DFT results

Crystal, Symmetry, Theory, V/N [Å3/atom]
Rh-Co-Al compound RhCoAl₂, "Fm3̄m, no. 225", MACE-MPA-0 (machine-learned potential), 13
Zn₄Pb₂SSe₅, "P3m1, no. 156", SOGGA11, 28
Hf₂ZnO (hafnium zinc oxide), "Cmcm, no. 63", HSE06, 15
YPd₅Te (yttrium palladium telluride), "P4/mmm, no. 123", MACE-MPA-0 (machine-learned potential), 19